the protonolysis reaction Mo(NH2)2F4(g) + NH3(g) → Mo(NH2)3F3(g) + HF(g) was studied in ωB97M-V//ωB97X-D3(BJ) (remark: this method missed its lab check on activation energies), where its activation enthalpy at 298 K (from separated reactants, singlet path) equals 47.9 kJ/mol.

Within ωB97M-V//ωB97X-D3(BJ), SiH(OCH3)3 + BH3 → SiH2(OCH3)2 + BH2OCH3 (gas-phase ligand exchange) (remark: not checked against measurements) is found to have an activation enthalpy at 298 K (from separated reactants, singlet path) of -5.6 kJ/mol.

the protonolysis reaction MoCl5(g) + HBr(g) → MoBrCl4(g) + HCl(g) was studied in PBE0-D3(BJ)//ωB97X-D3(BJ) (remark: the same calculation in ωB97M-V missed its lab check on activation energies), where its activation enthalpy at 298 K (from separated reactants, doublet path) equals 4.5 kJ/mol.

the protonolysis reaction ReF6 + (CH3)2NNH2 → Re(CH3N(CH3)NH)F5 + HF in the gas phase was studied in PW6B95-D3(BJ)//ωB97X-D3(BJ) (remark: the same calculation in ωB97M-V missed its lab check on activation energies; strong spin-orbit coupling is left out), where its activation enthalpy at 298 K (from separated reactants, doublet path) equals -30.9 kJ/mol.

Rh(hfac)(CO)2 + HI → RhH(hfac)I(CO)2 (gas phase, oxidative addition) (hfac: hexafluoroacetylacetonate) was studied in PBE0-D3(BJ)//ωB97X-D3(BJ) (remark: the same calculation in ωB97M-V missed its lab check on activation energies), where its activation enthalpy at 298 K (from separated reactants, singlet path) equals 30.6 kJ/mol.

Within PBE0-D3(BJ)//ωB97X-D3(BJ), the gas-phase protolysis Sc(Me-amd)Cp2 + HCl → Sc(Me-amd)CpCl + CpH (Me-amd: N,N'-dimethylacetamidinate) (remark: the same calculation in ωB97M-V missed its lab check on activation energies; a lower saddle may exist) is found to have an activation enthalpy at 298 K (from separated reactants, singlet path) of 21.9 kJ/mol.

Within CCSD(T)//ωB97X-D3(BJ), the protonolysis reaction HfF3I(g) + HI(g) → HfF2I2(g) + HF(g) (remark: the same calculation in ωB97M-V missed its lab check on activation energies; the saddle lies below the separated products; its basis overbinds saddles with such heavy atoms, so the barrier is probably too low) is found to have an activation enthalpy at 298 K (from separated reactants, singlet path) of 30.7 kJ/mol.

Within PW6B95-D3(BJ)//ωB97X-D3(BJ), the gas-phase ligand exchange Rh(hfac)(CO)2 + SiH2I2 → RhI(CO)2 + SiH2IOC(CF3)(CHC(CF3)(O)) (hfac: hexafluoroacetylacetonate) (remark: not checked against measurements; the saddle lies below the separated products) is found to have an activation enthalpy at 298 K (from separated reactants, singlet path) of 58.8 kJ/mol.

gas-phase SiH2Cl2 activation by RuCl2(CO)2 through oxidative addition to yield Ru(SiH2Cl)Cl3(CO)2 was studied in ωB97M-V//ωB97X-D3(BJ) (ωB97X-V for some structures) (remark: this method missed its lab check on activation energies; a lower saddle may exist), where its activation enthalpy at 298 K (from separated reactants, triplet path) equals 140.8 kJ/mol.

Within r2SCAN-D4//ωB97X-D3(BJ), the gas-phase protolysis Ni(CH2CHCH2)Cp + (CH3)2NNH2 → Ni(CH3N(CH3)NH)Cp + CH3CHCH2 (remark: the same calculation in ωB97M-V missed its lab check on activation energies) is found to have an activation enthalpy at 298 K (from separated reactants, singlet path) of 52.1 kJ/mol.

the gas-phase abstraction Rh(acac)(cod) + CH3 → Rh(CH3C(O)CHC(CH2)O)(cod) + CH4 (acac: acetylacetonate, cod: 1,5-cyclooctadiene) was studied in r2SCAN-D4//ωB97X-D3(BJ) (remark: the same calculation in ωB97M-V missed its lab check on activation energies), where its activation enthalpy at 298 K (from separated reactants, doublet path) equals 21.8 kJ/mol.

Within PBE0-D3(BJ)//ωB97X-D3(BJ), gas-phase HI activation by Mo(CH2CHCHCH2)2 through oxidative addition to yield MoH(CH2CHCHCH2)2I (remark: the same calculation in ωB97M-V missed its lab check on activation energies) is found to have an activation enthalpy at 298 K (from separated reactants, triplet path) of -10.2 kJ/mol.

Within r2SCAN-D4//ωB97X-D3(BJ), the abstraction reaction BCl3 + GeH3 → BCl2 + GeH3Cl in the gas phase (remark: the same calculation in ωB97M-V missed its lab check on activation energies; the saddle lies below the separated products) is found to have an activation enthalpy at 298 K (from separated reactants, doublet path) of 73.9 kJ/mol.

Within r2SCAN-D4//ωB97X-D3(BJ), the gas-phase silylation MoO2Br2 + Si2Cl6 → MoO2(SiCl3)Br + SiBrCl3 (remark: not checked against measurements) is found to have an activation enthalpy at 298 K (from separated reactants, singlet path) of 228.6 kJ/mol.

Within r2SCAN-D4//ωB97X-D3(BJ), the gas-phase oxidative addition Ir(hfac)(CO) + N2H4 → Ir(hfac)(NH2)2(CO) (hfac: hexafluoroacetylacetonate) (remark: the same calculation in ωB97M-V missed its lab check on activation energies; spin-contaminated) is found to have an activation enthalpy at 298 K (from separated reactants, singlet path) of -56.5 kJ/mol.

Within PBE0-D3(BJ)//ωB97X-D3(BJ), the gas-phase protolysis Pt(CH3)(cod)(OH) + H2O → Pt(cod)(OH)2 + CH4 (cod: 1,5-cyclooctadiene) (remark: the same calculation in ωB97M-V missed its lab check on activation energies) is found to have an activation enthalpy at 298 K (from separated reactants, singlet path) of 155.4 kJ/mol.